compound	symmetry	theory	remark	result	observed
C30H34	P-1	HSE06	-	calculated least direct gap 1.45 eV; calculated band gap with spin-orbit coupling 1.45 eV	-
CoRhAsO6	P-31c	HSE06	-	calculated least direct gap 0.55 eV	-
GeTe2	I-42d	HSE06	-	calculated least direct gap 1.60 eV; calculated band gap with spin-orbit coupling 0.58 eV; calculated least direct gap with spin-orbit coupling 1.26 eV	GeTe2 (phase not stated): optical gap = 0.81 eV (film, annealed at 120 °C, partly crystallised, Tauc plot)
β-stannous pyrophosphate	-	HSE06	-	calculated least direct gap 4.50 eV; calculated band gap with spin-orbit coupling 4.43 eV; calculated least direct gap with spin-orbit coupling 4.48 eV	-
polar orthorhombic hafnium oxide	Pca2_1	HSE06	-	calculated least direct gap 6.33 eV; calculated band gap with spin-orbit coupling 6.05 eV; calculated least direct gap with spin-orbit coupling 6.32 eV	HfO2 (amorphous): band gap = 5.7 eV (electron energy loss spectroscopy); HfO2 (phase not stated): smallest direct gap = 5.9 eV
K2RuCl6	C2/m	HSE06	-	calculated least direct gap 1.79 eV	-
Zn2SnTa2O8	C2/c	HSE06	-	calculated least direct gap 3.72 eV; calculated band gap with spin-orbit coupling 3.69 eV; calculated least direct gap with spin-orbit coupling 3.71 eV	-
CaLaFeVO6	Pc	HSE06	-	calculated least direct gap 2.38 eV	-
CsErS2	R-3m	HSE06	4f levels left out	calculated least direct gap 3.68 eV	-
wolframite-type manganese molybdate	-	HSE06	-	calculated least direct gap 2.66 eV	-
CsTlFe2Cl8	C2/m	HSE06	-	calculated least direct gap 3.40 eV; calculated band gap with spin-orbit coupling 3.33 eV	-
GaSnF5	C2/c	HSE06	-	calculated least direct gap 4.97 eV; calculated band gap with spin-orbit coupling 4.93 eV; calculated least direct gap with spin-orbit coupling 4.94 eV	-
C3H8ClNO2	P2_1/c	HSE06	-	calculated least direct gap 6.08 eV; calculated band gap with spin-orbit coupling 5.94 eV	-
KAc2Cl7	R-3m	HSE06	-	calculated least direct gap 6.38 eV; calculated band gap with spin-orbit coupling 6.37 eV; calculated least direct gap with spin-orbit coupling 6.38 eV	-
CaPb2IrO6	P21/c	HSE06	-	calculated least direct gap 0.89 eV	-
strontianite (strontium carbonate)	-	HSE06	-	calculated least direct gap 6.47 eV; calculated band gap with spin-orbit coupling 6.45 eV	-